First-principles data

We ran r2SCAN on Zn4Mg9Sc11 (space group Cmmm, no. 65) and found that its field gradient Vzz (Zn) is -1.92 ×10²¹ V/m², its field gradient's asymmetry (Zn) is 0.58, its quadrupole coupling size (Zn) is 5.65 MHz and its highest NQR line (Zn) is 1.60 MHz.